First-principles data

Crystal & System & Method & Remark & Softest optical mode frequency at Γ (48 atoms per cell, LO-TO splitting not included) [cm⁻¹] & Maximum optical phonon frequency at Γ (48-atom cell, LO–TO splitting neglected) [cm⁻¹] \\
\hline
anatase TiO2 with 1 Te for Ti in 16 formula units & stress-free, space group P-4m2 & DFT-PBEsol & not checked against measurements; functionals give different space groups & 55 & 797 \\